Q: What does PBE give for the neutral point defect V_Ag in tetragonal AgCuGa2Se4 in I-4 (32-atom supercell, referenced to the pure elements) (remark: doubtful: it includes the strain energy of another functional's geometry)?
A: The E_form is 0.18 eV.

Task: estimate the MACE-MPA-0+D3(BJ) (machine-learned potential) result for the point defect Br_S (3-fold site) in a sheet of Bi2S3 (1 out of 18).
Answer: substitutional energy -0.69 eV

Q: What does PBEsol give for trigonal ordered W0.5Mo0.5N in P3m1?
A: The a-axis length is 2.904 angstrom, the unit-cell parameter c is 6.312 angstrom, the volumetric mass density is 11.09 g/cc, the mean NN distance is 1.978 angstrom and the minimum interatomic distance is 1.968 angstrom.

Q: What does WC give for Ru2Ni3PtAl6 in Cm (remark: doubtful: it includes the strain energy of another functional's geometry)?
A: The E_form is -0.73 eV per atom.

Q: What does HSE06 give for C7Si in P3m1?
A: The theoretical smallest direct gap is 4.307 eV.

Task: estimate the LDA result for the neutral point defect V_N (site 1 of 2) in orthorhombic MgGeN2 in Pna21 (32 atoms per supercell).
Answer: total spin magnetic moment of the cell 0.999 μ_B and maximum spin magnetic moment on a single atom 0.157 μ_B

Q: What does PBEsol give for a thin (11-20)-oriented layer of Hf (thickness of about 10 Å, with substitution of the outermost Hf by Sc)?
A: The electron work function is 3.05 eV.

Q: What does HSEsol give for trigonal ordered HgS0.5Se0.5 (11-20) in P3m1 (slab thickness = 8.5 Å)?
A: The theoretical band gap Eg is 1.60 eV.

Task: estimate the PBEsol result for rhombohedral ordered Ge0.75Si0.25 (11-20) in R3m (d_slab = 4.0 Å, hydrogen termination).
Answer: electron affinity χ 2.93 eV

Task: estimate the LAK result for the point defect Bi_Se (site 2 of 3) in trigonal SnSSe in P3m1 (1 out of 12).
Answer: theoretical energy gap between occupied and unoccupied states 0.000 eV

Q: What does WC give for B3 BeS (110) (slab thickness = 5.2 Å)?
A: The electron affinity χ is 2.42 eV.

Q: What does r²SCAN give for orthorhombic ordered Ga0.6Al0.4As0.2Sb0.8 in Imm2?
A: The atomic volume is 27.8 Å3/atom.

Q: What does PBEsol give for hexagonal Li2AgP (0001) in P63/mmc (slab thickness = 3.8 Å)?
A: The electron affinity χ is 1.51 eV.

Task: estimate the PBEsol result for a sheet of TiSnS2Se2 in P2/m (2 layers).
Answer: electron work function 5.93 eV

Task: estimate the r²SCAN result for triclinic In6AlPAs6 in P1.
Answer: a-axis length 4.248 angstrom, lattice parameter b 7.364 angstrom and unit-cell parameter c 12.76 angstrom

Task: estimate the r²SCAN+D3(BJ) result for Bi substituting for Te (site 2 of 3) in a sheet of Sb4Se3Te3 (16.7% Bi) (remark: doubtful).
Answer: electron work function 4.91 eV